tr6-calcium digermanide by PBE+D3(BJ) (remark: doubtful: it includes the strain energy of another functional's geometry) => E_f -0.53 eV per atom
ZrTaMoSi6 in P2 by r2SCAN+rVV10 (remark: doubtful: it includes the strain energy of another functional's geometry) => E_f -0.47 eV per atom